Zr₃GaC in #63, interstitial F; r²SCAN; E_b of one added F atom 3.86 eV; volume occupied by a single inserted F atom 6.4 Å^3; ΔM_tot of the cell on adding one F atom 0.00 μ_B